## A15 V$_3$Ga
BLYP results
ΔH$_f$: -0.1 eV atom⁻¹

## BaPO$_3$ [P2$_1$/c]
DFT-PBEsol results
ΔH$_f$: -2.8 eV atom⁻¹

## Sn3Ge5 [Cm]
BLYP results
remark: doubtful: it includes the strain energy of another functional's geometry
ΔH$_f$: 0.2 eV atom⁻¹

## CSi$_5$ [P31m]
PET-OMat-S (machine-learned potential) results
ΔH$_f$: 0.2 eV atom⁻¹

## ordered SrZr$_{0.5}$Ti$_{0.5}$O$_3$ [Pmm2]
DFT-PBEsol results
ΔH$_f$: -3.3 eV atom⁻¹

## Pb$_2$HfSnO$_6$ [Amm2]
DFT-PBE results
ΔH$_f$: -1.9 eV atom⁻¹

## Ba$_2$Hf$_2$SiCl$_5$ [Immm]
DFT-PBE results
remark: doubtful: it includes the strain energy of another functional's geometry
ΔH$_f$: -1.5 eV atom⁻¹

## TiSi$_5$C$_6$ [P3m1]
SCAN results
remark: doubtful: it includes the strain energy of another functional's geometry
ΔH$_f$: -0.3 eV atom⁻¹

## ordered Zr$_{0.5}$Hf$_{0.5}$Se$_2$ [Cmmm]
DFT-PBE results
ΔH$_f$: -1.2 eV atom⁻¹

## TiMoS$_4$ [P-6m2]
PBE+D3(BJ) results
ΔH$_f$: -1.1 eV atom⁻¹

## Mn4Sn2CN [P-3m1]
DFT-PBEsol results
ΔH$_f$: -0.1 eV atom⁻¹

## HfSiC2 [P63mc]
r²SCAN+rVV10 results
ΔH$_f$: -0.2 eV atom⁻¹

## AlBNP [P3m1]
rSCAN results
ΔH$_f$: -0.9 eV atom⁻¹

## ordered Ga$_{0.5}$In$_{0.5}$Sb [P3m1]
RPBE results
ΔH$_f$: -0.2 eV atom⁻¹

## Ga$_7$YP$_8$ [P3m1]
DFT (r2SCAN) results
ΔH$_f$: -0.5 eV atom⁻¹

## TiHf$_2$NbSi$_4$ [Pmmm]
DFT-PBEsol results
ΔH$_f$: -0.5 eV atom⁻¹